monoclinic ordered AgBS0.5Se1.5 (C2), C2 order with 33% unlike pairs | hybrid DFT (HSE06) | ΔE_f: -0.20 eV atom⁻¹